Computed values

With r²SCAN with HSE06 band edges, we obtain for a N substitutional on O in mullite-type Al₄Bi₂O₉ (Wyckoff position 4g (0.14, 0.07, 0)) (remark: further charges may be stable) a PL FWHM (300 K, electron capture, initial charge 0) of 0.64 eV.
With r²SCAN with HSE06 band edges, we obtain for a N substitutional on O in IrY₃O₆ (space group R3̄) (Wyck. 18f, x/a = 0.03, y/b = 0.2, z/c = 0.89) (remark: further charges may be stable) a PL FWHM (300 K, electron capture, initial charge 0) of 0.57 eV.